Calculated properties

compound; symmetry; system; method; electron affinity [eV]
SnGeSi(010) surface; No. 8; H-terminated 6.3 Å slab; HSE; 3.1